Compound, Case, Theory, E − E(P63/m) [meV per atom]
β-Si3N4, initialized in the P63 phase, r2SCAN+rVV10, 0.00